| formula | symmetry | theory | remark | result |
|---|---|---|---|---|
| In3Al2N2As3 | #160 | MACE-MPA-0 (machine-learned potential) | - | second-order elastic constant C44 24.79 GPa; Poisson's ratio (Voigt–Reuss–Hill average) 0.338; empirical Vickers hardness estimate 4.159 GPa; longitudinal wave velocity of the polycrystalline aggregate 4.706 km s⁻¹; polycrystalline shear wave velocity 2.329 km s⁻¹; θ_D from the mean sound velocity 280.8 K |
| CdZn5S3Se3 | P3m1 | PET-OMat-S (machine-learned potential) | - | second-order elastic constant C44 23.53 GPa; Poisson's ratio (Voigt–Reuss–Hill average) 0.299; longitudinal wave velocity of the polycrystalline aggregate 4.498 km s⁻¹; polycrystalline shear wave velocity 2.407 km s⁻¹; θ_D from the mean sound velocity 282.0 K |
| Ag2InBSe4 | #82 | PET-OMat-S (machine-learned potential) | - | second-order elastic constant C44 21.13 GPa; Poisson's ratio (Voigt–Reuss–Hill average) 0.354; longitudinal wave velocity of the polycrystalline aggregate 3.690 km s⁻¹; polycrystalline shear wave velocity 1.756 km s⁻¹; θ_D from the mean sound velocity 203.4 K |
| MgZn4O5 | #166 | SevenNet-0 (machine-learned potential) | - | second-order elastic constant C44 43.38 GPa; Poisson's ratio (Voigt–Reuss–Hill average) 0.362; longitudinal wave velocity of the polycrystalline aggregate 6.313 km s⁻¹; polycrystalline shear wave velocity 2.937 km s⁻¹; θ_D from the mean sound velocity 455.9 K |
| Hf2CO | #123 | MACE-MPA-0 (machine-learned potential) | - | second-order elastic constant C44 89.59 GPa; Poisson's ratio (Voigt–Reuss–Hill average) 0.284; longitudinal wave velocity of the polycrystalline aggregate 5.637 km s⁻¹; polycrystalline shear wave velocity 3.094 km s⁻¹; θ_D from the mean sound velocity 449.0 K |
| Mg2Cu3As | #166 | SevenNet-0 (machine-learned potential) | - | second-order elastic constant C44 23.99 GPa; Poisson's ratio (Voigt–Reuss–Hill average) 0.375; longitudinal wave velocity of the polycrystalline aggregate 4.769 km s⁻¹; polycrystalline shear wave velocity 2.135 km s⁻¹; θ_D from the mean sound velocity 288.9 K |
| MgCd3HgS5 | R3m | PET-OMat-S+D3(BJ) (machine-learned potential) | - | second-order elastic constant C44 14.11 GPa; Poisson's ratio (Voigt–Reuss–Hill average) 0.370; longitudinal wave velocity of the polycrystalline aggregate 4.030 km s⁻¹; polycrystalline shear wave velocity 1.828 km s⁻¹; θ_D from the mean sound velocity 210.6 K |
| CaAg2InS4 | I-42m | PET-MAD-S 1.6 (machine-learned potential) | - | second-order elastic constant C44 7.94 GPa; Poisson's ratio (Voigt–Reuss–Hill average) 0.368 |
| MoCd4 | Im-3m | HSE06 | - | second-order elastic constant C44 33.69 GPa; highest spin magnetic moment among all atomic sites 3.096 μB; Poisson's ratio (Voigt–Reuss–Hill average) 0.296; longitudinal wave velocity of the polycrystalline aggregate 3.241 km s⁻¹; polycrystalline shear wave velocity 1.745 km s⁻¹; θ_D from the mean sound velocity 189.8 K |
| LaNi2Al3 | #191 | PET-OMAD-S (machine-learned potential) | - | second-order elastic constant C44 62.50 GPa; Poisson's ratio (Voigt–Reuss–Hill average) 0.264; longitudinal wave velocity of the polycrystalline aggregate 5.532 km s⁻¹; polycrystalline shear wave velocity 3.131 km s⁻¹; θ_D from the mean sound velocity 407.0 K |
| SrAg2P2 | I4/mmm | SevenNet-0 (machine-learned potential) | doubtful: the cell is unstable against strain in DFT | second-order elastic constant C44 13.31 GPa; Poisson's ratio (Voigt–Reuss–Hill average) 0.374; longitudinal wave velocity of the polycrystalline aggregate 3.846 km s⁻¹; polycrystalline shear wave velocity 1.726 km s⁻¹; θ_D from the mean sound velocity 212.4 K |
| Pb2MgI6 | #162 | PET-OMAD-S+D3(BJ) (machine-learned potential) | - | second-order elastic constant C44 7.61 GPa; Poisson's ratio (Voigt–Reuss–Hill average) 0.319 |
| Zr5Ta | #189 | EAM (force field) | doubtful: the cell is unstable against strain in DFT | second-order elastic constant C44 28.85 GPa; Poisson's ratio (Voigt–Reuss–Hill average) 0.366; longitudinal wave velocity of the polycrystalline aggregate 4.271 km s⁻¹; polycrystalline shear wave velocity 1.961 km s⁻¹; θ_D from the mean sound velocity 233.6 K |
| CuAu-ordered Ga2AsSb | #115 | PBEsol | - | second-order elastic constant C44 43.63 GPa; Poisson's ratio (Voigt–Reuss–Hill average) 0.253; empirical Vickers hardness estimate 5.248 GPa; longitudinal wave velocity of the polycrystalline aggregate 4.389 km s⁻¹; polycrystalline shear wave velocity 2.523 km s⁻¹; θ_D from the mean sound velocity 283.2 K |
| AgHgBiF6 | #143 | SevenNet-l3i5 (machine-learned potential) | - | second-order elastic constant C44 14.69 GPa; Poisson's ratio (Voigt–Reuss–Hill average) 0.410; longitudinal wave velocity of the polycrystalline aggregate 3.453 km s⁻¹; polycrystalline shear wave velocity 1.346 km s⁻¹; θ_D from the mean sound velocity 187.0 K |
| Y6ZnGeN8 | P-42m | PET-OMAD-S (machine-learned potential) | - | second-order elastic constant C44 24.28 GPa; Poisson's ratio (Voigt–Reuss–Hill average) 0.407; longitudinal wave velocity of the polycrystalline aggregate 5.430 km s⁻¹; polycrystalline shear wave velocity 2.146 km s⁻¹; θ_D from the mean sound velocity 286.1 K |
| CaMgGe | F-43m | PBEsol | - | second-order elastic constant C44 25.48 GPa; Poisson's ratio (Voigt–Reuss–Hill average) 0.218; longitudinal wave velocity of the polycrystalline aggregate 5.318 km s⁻¹; polycrystalline shear wave velocity 3.195 km s⁻¹; θ_D from the mean sound velocity 358.9 K |
| ZrGeO4 | I41/amd | rigid-ion Morse (force field) | - | second-order elastic constant C44 46.72 GPa; maximum phonon frequency at Γ (simulation cell) 1042 1/cm; Poisson's ratio (Voigt–Reuss–Hill average) 0.358; longitudinal wave velocity of the polycrystalline aggregate 7.878 km s⁻¹; polycrystalline shear wave velocity 3.706 km s⁻¹; θ_D from the mean sound velocity 545.3 K |
| Ga4P2AsSb | P3m1 | GFN1-xTB (tight binding) | - | second-order elastic constant C44 23.06 GPa; Poisson's ratio (Voigt–Reuss–Hill average) 0.307; empirical Vickers hardness estimate 4.179 GPa; longitudinal wave velocity of the polycrystalline aggregate 4.652 km s⁻¹; polycrystalline shear wave velocity 2.457 km s⁻¹; θ_D from the mean sound velocity 282.2 K |
| AgIn4AlSe8 | #111 | SevenNet-l3i5 (machine-learned potential) | - | second-order elastic constant C44 15.76 GPa; Poisson's ratio (Voigt–Reuss–Hill average) 0.273; longitudinal wave velocity of the polycrystalline aggregate 2.901 km s⁻¹; polycrystalline shear wave velocity 1.621 km s⁻¹; θ_D from the mean sound velocity 174.0 K |
| Cd2Hg2ZnSe5 | #160 | Stillinger-Weber (force field) | - | second-order elastic constant C44 19.95 GPa; Poisson's ratio (Voigt–Reuss–Hill average) 0.308; longitudinal wave velocity of the polycrystalline aggregate 3.607 km s⁻¹; polycrystalline shear wave velocity 1.901 km s⁻¹; θ_D from the mean sound velocity 211.6 K |
| LaScIn4 | #191 | PBEsol | - | second-order elastic constant C44 50.89 GPa; ħω_p (directional average) 3.060 eV; intraband plasma frequency ω_p (E ∥ ab) 3.136 eV; (ρλ)_avg over directions 24.29 10⁻¹⁶ Ω m²; basal-plane resistivity scaling figure of merit (ρ_0λ) 25.72 10⁻¹⁶ Ω m²; ρλ along the c-axis 21.85 10⁻¹⁶ Ω m² |
| CsRbPtH2 | #160 | SevenNet-l3i5 (machine-learned potential) | doubtful: it relaxed to a cell whose proportions differ from the given one's by over 8% | second-order elastic constant C44 5.88 GPa; Poisson's ratio (Voigt–Reuss–Hill average) 0.320; longitudinal wave velocity of the polycrystalline aggregate 2.140 km s⁻¹; polycrystalline shear wave velocity 1.100 km s⁻¹; θ_D from the mean sound velocity 115.8 K |
| MgZn6Se6Te | #160 | PET-OMat-S+D3(BJ) (machine-learned potential) | - | second-order elastic constant C44 18.11 GPa; Poisson's ratio (Voigt–Reuss–Hill average) 0.323; longitudinal wave velocity of the polycrystalline aggregate 4.161 km s⁻¹; polycrystalline shear wave velocity 2.129 km s⁻¹; θ_D from the mean sound velocity 246.5 K |
| TaAu5 | #189 | EAM (force field) | - | second-order elastic constant C44 16.82 GPa; Poisson's ratio (Voigt–Reuss–Hill average) 0.434; longitudinal wave velocity of the polycrystalline aggregate 3.105 km s⁻¹; polycrystalline shear wave velocity 1.058 km s⁻¹; θ_D from the mean sound velocity 137.9 K |
| FeCo2In4 | #139 | r2SCAN | doubtful | second-order elastic constant C44 68.70 GPa; Poisson's ratio (Voigt–Reuss–Hill average) 0.253; longitudinal wave velocity of the polycrystalline aggregate 4.053 km s⁻¹; polycrystalline shear wave velocity 2.332 km s⁻¹; θ_D from the mean sound velocity 296.3 K |
| ZnTiTa | P4/nmm | MACE-MPA-0 (machine-learned potential) | - | second-order elastic constant C44 43.09 GPa; Poisson's ratio (Voigt–Reuss–Hill average) 0.354; longitudinal wave velocity of the polycrystalline aggregate 3.982 km s⁻¹; polycrystalline shear wave velocity 1.891 km s⁻¹; θ_D from the mean sound velocity 247.7 K |
| SnGeTe4 | #112 | PET-MAD-S 1.6 (machine-learned potential) | - | second-order elastic constant C44 16.72 GPa; maximum phonon frequency at Γ (simulation cell) 251.4 1/cm; Poisson's ratio (Voigt–Reuss–Hill average) 0.293; longitudinal wave velocity of the polycrystalline aggregate 2.447 km s⁻¹; polycrystalline shear wave velocity 1.324 km s⁻¹; θ_D from the mean sound velocity 132.4 K |
| Co2ZnGe2 | #164 | PET-OMat-S (machine-learned potential) | - | second-order elastic constant C44 46.49 GPa; Poisson's ratio (Voigt–Reuss–Hill average) 0.311; longitudinal wave velocity of the polycrystalline aggregate 5.175 km s⁻¹; polycrystalline shear wave velocity 2.709 km s⁻¹; θ_D from the mean sound velocity 376.6 K |
| MgSrF2 | R-3m | PET-MAD-S 1.6 (machine-learned potential) | - | second-order elastic constant C44 29.95 GPa; Poisson's ratio (Voigt–Reuss–Hill average) 0.378 |
| SrAl2P2 | #194 | PBEsol | - | second-order elastic constant C44 41.47 GPa; Poisson's ratio (Voigt–Reuss–Hill average) 0.229; longitudinal wave velocity of the polycrystalline aggregate 6.509 km s⁻¹; polycrystalline shear wave velocity 3.858 km s⁻¹; θ_D from the mean sound velocity 451.4 K |
| LiSrBi | #129 | PET-OMat-S (machine-learned potential) | - | second-order elastic constant C44 22.09 GPa; Poisson's ratio (Voigt–Reuss–Hill average) 0.209; longitudinal wave velocity of the polycrystalline aggregate 3.167 km s⁻¹; polycrystalline shear wave velocity 1.921 km s⁻¹; θ_D from the mean sound velocity 203.9 K |